Calculated properties

1. TlVCl3 (P63/mmc, no. 194): r²SCANh net spin moment 0.00 μB per atom
2. Lu2Co9Pt7 (I4/mmm, no. 139): GGA-PBEsol formation energy per atom -0.40 eV/atom
3. YbCl2 (P42/mnm): r²SCAN theoretical density 4.75 g cm⁻³, signed distance to the hull of all other phases (positive above) 6 meV atom⁻¹, cohesive energy 4.15 eV/atom; vs expt.: YbCl2 (Pbca): density = 5.27 g/cm³
4. Cu3BrCl2 (I4/mmm): r²SCAN+rVV10 formation energy per atom -0.36 eV/atom